DFT results

Crystal  Space group  expt.  Method  B0 [GPa]
anorthite (CaAl2Si2O8)  P-1  bulk modulus 88 GPa (anorthite P-1, single crystal, isothermal, K' fixed at 4, Al-Si order parameter 0.87, single-crystal X-ray diffraction)  r²SCAN  90